crystal, method, interface energy [J m-2]
film of TiRu on 6H-SiC(0001), r2SCAN meta-GGA, 2.19
film of Hf5Sn3 on 4H-SiC(0001), r2SCAN meta-GGA, 1.43
MgCu2 on InAlAs2(001), r2SCAN meta-GGA, 0.40
film of PdGa on c-BN(110), r2SCAN meta-GGA, 3.89
film of Sc5Si3 on AlN(0001), r2SCAN meta-GGA, 1.61
film of TiGa3 on N-terminated diamond(111), r2SCAN meta-GGA, 4.49
RhO2 on AlGaN2(10-10), r2SCAN meta-GGA, -0.97
film of AuSn on AlP(001), r2SCAN meta-GGA, 0.80